First-principles data

Substitutional B on the C site (B_C) (site 2 of 5) in ordered Ta0.2Nb1.8C [No. 156] (B doping level: 6.67%) was studied in r2SCAN+SOC, where its DOS within ~0.4 eV of E_F equals 0.428 states/eV per atom.

Within GGA-PBEsol, Cu substituting for Zn in Sr2NiZn2P3 [P63/mmc] (1 in 12) is found to have an energy of substitution of 0.69 eV.